First-principles data

Task: estimate the r2SCAN on r2SCAN+rVV10 geometries result for a C atom (bonded to 2 C and 2 Co) of intact adsorbed dicobalt hexacarbonyl tert-butylacetylene on hydroxylated (-111) face of monoclinic-phase HfO₂ bearing 2.3 terminal and 2.3 bridging OH groups per square nanometer (coverage 0.76 per nm²).
Answer: ground-state Bader charge of C -0.17 e